Simulation summary

the RPA on the volume (on r²SCAN's orbitals) run on HfNiH3 [Cmcm] finished: V_0 (RPA) = 7.65 A^3/atom
r²SCAN+rVV10 run on orthorhombic BaGe2O5 [Cmce] finished: atomic volume = 12.1 A^3/atom
r²SCAN run on cubic Ni7As [Fm-3m] finished: formation energy from the elements = -0.05 eV/atom
HSE06 with spin-orbit coupling run on cubic BiAl8As7 [F-43m] finished: HSE06 band gap reduction due to spin-orbit coupling = 0.35 eV
PBEsol+DMFT at 600 K with a fixed double counting run on TiAl3C3 [P63/mmc] finished: magnetic-ion contribution to the states at the poorer edge of the DMFT gap (0 if there is no gap or a wide band sets it) = 0.00 %
r²SCAN+DMFT at 600 K with a fixed double counting, paramagnetic run on C15 TaCo2 [Fd-3m] finished: DMFT gap in the paramagnetic phase = 0.0 eV, mass enhancement m*/m from DFT+DMFT = 1.32, DMFT electronic specific heat coefficient per formula unit = 16.5 mJ/(mol K²), maximum DMFT instantaneous local moment √⟨m_z²⟩ = 1.45 Bohr magnetons, max. long-lived local moment m_z (DMFT, PM phase) = 0.20 Bohr magnetons
AFQMC on cohesion (against r²SCAN+rVV10) run on tetragonal GaCd2CuTe4 [I-42m] finished: ΔE_coh (AFQMC − DFT) = -0.15 eV/atom
G₀W₀@r²SCAN, before the exciton run on tetragonal BeZn4S5 [I-4m2] finished: calculated fundamental gap from G0W0 without electron–hole interaction = 4.09 eV
r²SCAN+rVV10 run on CaSn4Te5 [R-3m] finished: calculated density = 5.98 g/cm^3, energy relative to competing phases = 27 meV per atom, E_coh = 3.45 eV/atom
the RPA on formation and cohesion (on r²SCAN's orbitals) run on MgGeP2 [I-42d] finished: E_f (RPA) = -0.42 eV/atom, cohesive energy in the random-phase approximation = 3.40 eV/atom
PBEsol+DMFT at 600 K with a fixed double counting, paramagnetic run on rhombohedral Ga4Co5Mn [R-3m], double counting: fixed, bands: pbesol, kelvin: 600 finished: DMFT gap in the paramagnetic phase = 0.0 eV, max. long-lived local moment m_z (DMFT, PM phase) = 3.44 Bohr magnetons, maximum DMFT instantaneous local moment √⟨m_z²⟩ = 3.62 Bohr magnetons
r²SCAN run on cubic Sc2MnO4 [Fd-3m], (1 0 0) surface plane (remark: may be polar) finished: γ_surf = 1.59 J/m²
r²SCAN+rVV10, at 300 K with vibrations run on CuAlTeSe [Cc] finished: phonon-corrected volume V at 300 K from the r2SCAN meta-GGA = 24.29 A^3/atom
PBEsol run on rhombohedral Al3NiZr2 [R-3m], (11-20) surface plane, NSP calculation finished: γ_surf = 2.03 J/m²
r²SCAN run on hexagonal Hf4AlN3 [P63/mmc] finished: compression modulus = 205 GPa
r²SCAN run on VGe2 [P6222] finished: largest atomic magnetic moment = 0.43 Bohr magnetons, μ_0M = 0.11 T, absolute DOS spin polarization at E_F = 34 %, lowest energy among non-FM spin configurations, referenced to FM = 7 meV per magnetic atom